Simulation summary

Crystal; Symmetry; System; Theory; E(ε) − E(0) [meV atom⁻¹]; Uniaxial stress (+ tensile, − compressive) [GPa]
Al5Ga3N8; C222; -0.75% uniaxial strain along [100]; r2SCAN meta-GGA; 0.839; -3.909